Simulation summary

Calculations on the 119Sn Mössbauer spectrum of MgZnSnSe4 (I-4) with r2SCAN+rVV10 yield a Sn IS vs. CaSnO₃ or SnO₂ of 1.58 mm/s, a QS(Sn) of 0.05 mm/s, an electric field gradient Vzz at Sn of -0.59 ×10²¹ V/m² and an EFG asymmetry parameter η at the Sn site of 0.00.

Calculations on thortveitite-type cadmium pyrovanadate with r²SCAN yield an electron effective mass mn* (density of states) of 2.8 mₑ, a conduction-band effective DOS at 300 K of 1.2e+20 per cm³, an energy of the next conduction band above the lowest one of 0.34 eV, an effective mass of holes of 2.2 mₑ, a m*_DOS,h of 3.4 mₑ and an effective density of states at the valence band edge at 300 K of 1.6e+20 per cm³.

With r²SCAN, we obtain for In₈Ba₃Ge₃ (Immm, orthorhombic) a real part of the dielectric constant at a wavelength of 633 nm of -8.1 and an imaginary dielectric function ε2(633 nm) of 25.

Calculations on Ag2ZnSnTe4 (I-4) with r2SCAN+rVV10 shifted to the HSE06 gap yield a long-wavelength limit of the optical refractive index n∞ of 3.19, an ion-clamped dielectric constant of 10.2, a n(589 nm) of 2.97, a long-wavelength birefringence of 0.026, a birefringence Δn at 589 nm of 0.206 and an E_onset (direct absorption, α = 1/μm) of 0.98 eV.

Calculations on Cu₄Sr₂Ge₃Sb (P4̄m2, tetragonal) with r²SCAN yield a number of electrons in occupied 5s states per Sb atom of 1.7, a mean energy of the filled antimony 5s states measured from the Fermi level of -9.78 eV, a number of electrons in occupied 5p states per Sb atom of 3.8 and a mean energy of the filled antimony 5p states measured from the Fermi level of -3.60 eV.

Calculations on Pt₅CaP₂ (Immm, orthorhombic) with r²SCAN yield a L* of 74, a CIELAB red-green coordinate a* of 1, a CIELAB b* of 3 and a chroma (C*ab) of 3.

With r²SCAN, we obtain for Ru₂SrSi₂ (I4/mmm, tetragonal) a maximum ρλ over the transport axes of 32.9 ×10⁻¹⁶ Ω m².

With r²SCAN, we obtain for AlMnRu₂ (Fm3̄m, cubic) an imaginary part of the interband dielectric function at 0.5 eV of 39, an imaginary part of the interband dielectric function at 0.75 eV of 53, an imaginary part of the interband dielectric function at 1 eV of 55, an imaginary part of the interband dielectric function at 1.25 eV of 43, an imaginary part of the interband dielectric function at 1.5 eV of 35 and an imaginary part of the interband dielectric function at 2 eV of 30.

With r²SCAN, we obtain for Pd14PtCu (Amm2) an average Bader charge of Pd of -0.01 e, an average Bader charge of Pt of -0.28 e and an average Bader charge of Cu of 0.35 e.

Calculations on SnAg₆Sr₂ (P3̄m1, trigonal) with r²SCAN yield an elastic constant C11 of 71.2 GPa, an elastic constant C12 of 41.6 GPa, an elastic constant C13 of 58.0 GPa, an elastic constant C33 of 73.2 GPa, an elastic constant C44 of 12.0 GPa and an elastic constant C14 of 9.6 GPa.

With r2SCAN shifted to the HSE06 gap, we obtain for NaYbB₄H₁₆ (C2/c, monoclinic) a long-wavelength limit of the optical refractive index n∞ of 1.50, an ion-clamped dielectric constant of 2.25, a n(589 nm) of 1.51, a long-wavelength birefringence of 0.008, a birefringence Δn at 589 nm of 0.009 and an Abbe number of 59.

Calculations on Mn₂FeV₃P₆O₂₄ (P1, triclinic) with r2SCAN+U shifted to the HSE06 gap yield a computed E_onset − Eg of 0.01 eV, an E_onset (direct absorption, α = 10/μm) of 1.84 eV, a direct absorption coefficient at 589 nm of 2.7 per μm and a photovoltaic efficiency limit of a 0.5 μm film from direct optical transitions of 16.7 %.

Calculations on Zr₂Ba₃S₆ (R3̄c, rhombohedral) with r2SCAN+rVV10 yield a bulk modulus of 61 GPa.

With r²SCAN, we obtain for ZnZrY₂ (P4/mmm, tetragonal) a spectral position of the reflectivity minimum of 480 nm and a reflectivity at the bottom of the spectral dip of 48 %.

With r²SCAN, we obtain for the 119Sn Mössbauer effect in Sn₂CeLiBr₈ (P2/m, monoclinic) a Sn IS vs. CaSnO₃ or SnO₂ of 4.18 mm/s, a QS(Sn) of -0.39 mm/s, an electric field gradient Vzz at Sn of 4.22 ×10²¹ V/m² and an EFG asymmetry parameter η at the Sn site of 0.90.

With r²SCAN, we obtain for ZrY₆O₁₂ (R3̄, rhombohedral) an electric field gradient Vzz at Y of 4.99 ×10²¹ V/m², an EFG asymmetry parameter η at the Y site of 0.80, an electric field gradient Vzz at Zr of 14.3 ×10²¹ V/m², an EFG asymmetry parameter η at the Zr site of 0.22, a Zr NQCC (absolute value) of 61.0 MHz and a max. NQR freq. (Zr) of 18.1 MHz.

With r²SCAN, we obtain for Ir₂Sc₃Y (Pmc2₁, orthorhombic) a L* of 73, a CIELAB red-green coordinate a* of 2, a CIELAB b* of -1 and a chroma (C*ab) of 2.

With r2SCAN+rVV10, we obtain for Rb2BaCeS4 (Imma) a me* along a of 8.0 mₑ.

Calculations on RbAcSnSe3 (P21/m) with r2SCAN+rVV10 yield a Bader volume averaged over Rb sites of 29.7 Å^3, a Bader volume averaged over Ac sites of 26.2 Å^3, a Bader volume averaged over Sn sites of 26.3 Å^3 and a Bader volume averaged over Se sites of 42.2 Å^3.

Calculations on C₅H₁₂ClN (P2₁/c, monoclinic) with r2SCAN+rVV10 yield a number of electrons in occupied 2p states per C atom of 3.0, an occupied C 2p band centre relative to the VBM of -4.30 eV, a number of electrons in occupied 1s states per H atom of 0.6, an occupied H 1s band centre relative to the VBM of -5.01 eV, a number of electrons in occupied 2p states per N atom of 3.9 and an occupied N 2p band centre relative to the VBM of -7.25 eV.

Calculations on SnNi₆Hf (P4/mmm, tetragonal) with r²SCAN (remark: metallic, and in good metals electrons carry most of the heat) yield an electronic thermal conductivity from the Wiedemann–Franz law at 300 K of 40 W/(m·K), a Pugh's ratio B/G of 2.05, a longitudinal elastic wave velocity (vl) of 5.44 km s⁻¹, a S-wave velocity VS of 2.96 km s⁻¹, an average sound velocity of 3.30 km s⁻¹, a characteristic Debye temperature Θ of 423 K and a glass limit of κ_lat of 1.2 W/(m·K).

With r2SCAN+rVV10, we obtain for Hg₃K₂Si₂S₈ (C2, monoclinic) a number of electrons in occupied 3p states per K atom of 6.0, an occupied K 3p band centre relative to the VBM of -13.08 eV, a number of electrons in occupied 5d states per Hg atom of 9.9, an occupied Hg 5d band centre relative to the VBM of -6.65 eV, a number of electrons in occupied 3p states per Si atom of 2.2 and a number of electrons in occupied 3p states per S atom of 4.8.

With r²SCAN, we obtain for NbCoNaS₃ (P2₁/m, monoclinic) a magnetization M of 0.00 Bohr magnetons per atom.

With r²SCAN, we obtain for InLa (Cmcm, orthorhombic) a g(EF) of 0.86 per eV per atom.

With r2SCAN+rVV10, we obtain for UNiKTe₃ (Cmcm, orthorhombic) a Bader volume averaged over K sites of 21.8 Å^3, a Bader volume averaged over Ni sites of 16.0 Å^3, a Bader volume averaged over U sites of 22.0 Å^3 and a Bader volume averaged over Te sites of 41.8 Å^3.

With r2SCAN shifted to the HSE06 gap, we obtain for ZrLa₂O₅ (Pnma, orthorhombic) a refractive index at 589 nm for light polarized along a of 2.04, a refractive index at 589 nm for light polarized along b of 2.05 and an index of refraction along c at a wavelength of 589 nm of 2.03.

With r²SCAN, we obtain for Ca2Ni4GaGe3 (P-4m2) a L* of 81, a CIELAB red-green coordinate a* of 0.00, a CIELAB b* of 13 and a chroma (C*ab) of 13.

With r2SCAN+U, we obtain for W₂MnYO₈ (P1, triclinic) a number of electrons in occupied 4d states per Y atom of 1.1, an occupied Y 4d band centre relative to the VBM of -5.07 eV, a number of electrons in occupied 3d states per Mn atom of 5.2, an occupied Mn 3d band centre relative to the VBM of -3.31 eV, a number of electrons in occupied 5d states per W atom of 3.1 and an occupied W 5d band centre relative to the VBM of -5.71 eV.

Calculations on Sn₂ScMnTe₅ (Cmc2₁, orthorhombic) with r2SCAN+rVV10 yield an on-site magnetic moment m_Mn of 4.13 μ_B and an on-site magnetic moment m_Sc of 0.04 μ_B.

With r²SCAN, we obtain for GaPu (Immm, orthorhombic) a bare conduction-electron plasma energy Ep of 2.56 eV, a lowest bare plasma energy over all polarisations of 2.31 eV, a plasmonic figure of merit −ε′/ε″ at 633 nm of 0.08, a solar-weighted absorptance of an optically thick sample of 41 %, a daylight transmittance of a 10 nm film of 22 % and an absorptive part ε2 of the interband dielectric function averaged from 800 to 2500 nm of 42.

With r2SCAN+rVV10, we obtain for C₁₈H₂₀N₄O₄ (P1, triclinic) an elastic constant C45 of -0.2 GPa, an elastic constant C46 of -1.2 GPa and an elastic constant C56 of -0.8 GPa.

Calculations on NiCoPdS4 (Imma) with r²SCAN yield a cell volume per atom of 15.7 A^3/atom.